Calculated properties

Crystal & System & Theory & Remark & Result \\
\hline
gas-phase dissociative ionization e⁻ + InMe2(OtBu) → InMe2⁺ + OtBu + 2 e⁻ & - & r2SCAN-D4//ωB97X-D3(BJ) & not checked against measurements & thermochemical onset at 0 K 9.16 eV \\
alpha-quartz O$_2$Si & complex formed by an oxygen self-interstitial and an oxygen self-interstitial, lowest-energy configuration for each charge state & DD-r2SCAN & the supercell may bias an open shell's anisotropy; not checked against measurements & lowest principal value of the elastic dipole tensor for q = -1, E$_F$ = E$_{VBM}$ (positive = expansive) 6.5 eV; P$_2$ (principal elastic dipole components ordered P$_1$ ≤ P$_2$ ≤ P$_3$, positive = expansive), q = -1, E$_F$ = E$_{VBM}$ 8.2 eV; highest elastic dipole principal value for the defect with charge -1, Fermi level at the top of the valence band (expansion positive) 13.5 eV \\